Simulation summary

## Ta3Rh [#223]
r²SCAN results
bulk modulus B: 238 GPa

## NdTm3S6 [#11]
r²SCAN results
bulk modulus B: 81 GPa

## CaHf15Si16 [#8]
PBEsol results
bulk modulus B: 151 GPa

## palladium(II) selenide (PdSe) [#84]
r2SCAN+rVV10 results
bulk modulus B: 109 GPa

## ZrCoCu [#63]
r²SCAN results
bulk modulus B: 165 GPa

## La8P4S3 [#166]
r2SCAN+rVV10 results
bulk modulus B: 72 GPa

## dysprosium arsenate (DyAsO4) [#141]
r²SCAN results
bulk modulus B: 146 GPa

## four-layer hexagonal barium ruthenate
r²SCAN results
bulk modulus B: 110 GPa

## Sc3Ni6Ge2 [#229]
r2SCAN+rVV10 results
bulk modulus B: 143 GPa

## Ho3RhO6 [#148]
r²SCAN results
bulk modulus B: 161 GPa

## FeTa2S6 [#162]
r²SCAN results
bulk modulus B: 29 GPa

## Sc5Hf5Si6 [Amm2]
r²SCAN results
bulk modulus B: 110 GPa

## YIrGe [#62]
r²SCAN results
bulk modulus B: 145 GPa

## osmium disilicide (OsSi2) [#64]
r²SCAN results
bulk modulus B: 221 GPa

## Ag2TeS3 [Cc]
r2SCAN+rVV10 results
bulk modulus B: 31 GPa

## Ta2ZnGa2Al3 [#115]
r²SCAN results
bulk modulus B: 141 GPa

## Zr5Al3 [#140]
r²SCAN results
bulk modulus B: 107 GPa

## Ga2Ge2O7 [#15]
r²SCAN results
bulk modulus B: 105 GPa

## ordered Ba0.5Ca0.5Sn [#63]
r²SCAN results
bulk modulus B: 35 GPa

## Hf4AlC2N [#194]
r²SCAN results
bulk modulus B: 188 GPa

## BiAl31N32 [#215]
r²SCAN results
bulk modulus B: 203 GPa

## La2RhAl4Ge2 [I4/mmm], no spin
r²SCAN results
bulk modulus B: 87 GPa

## Sc3Se4 [C2/m]
r2SCAN+rVV10 results
bulk modulus B: 61 GPa

## Zn15MoO16 [#8]
r²SCAN results
bulk modulus B: 139 GPa

## Li3HoP2 [P-3m1]
r²SCAN results
bulk modulus B: 67 GPa

## TaPt [#123]
r²SCAN results
bulk modulus B: 267 GPa

## Mn5Ge [#38]
r²SCAN results
bulk modulus B: 81 GPa

## Pd7AgAs2 [#139]
r²SCAN results
bulk modulus B: 152 GPa

## Ti6IrZn [#200]
r²SCAN results
bulk modulus B: 144 GPa

## scheelite-type lithium lutetium fluoride
r²SCAN results
bulk modulus B: 93 GPa
observed: bulk modulus 85 GPa (tetragonal I4_1/a, Birch-Murnaghan fit to experimental P-V data)

## MgScCrS4 [Imma]
r²SCAN results
bulk modulus B: 80 GPa

## NaCd [#227]
r²SCAN results
bulk modulus B: 26 GPa